Computed values

tetragonal Rh4Pd4Zn6Te (001) surface in No. 99 / RPBE / H adsorption energy (RPBE): -0.15 eV
tetragonal Ni5Zn3GaAs (001) surface in No. 99 / RPBE (remark: relaxed again to a volume 9% larger than its try's) / H adsorption energy (RPBE): 0.14 eV
tetragonal MgZn3Te4 (102) surface in No. 121 / RPBE (remark: relaxed again to a volume 9% larger than its try's) / H adsorption energy (RPBE): 1.54 eV
tetragonal GaSn2Sb (001) surface in No. 122 / RPBE (remark: relaxed again to a volume 10% larger than its try's) / H adsorption energy (RPBE): 0.23 eV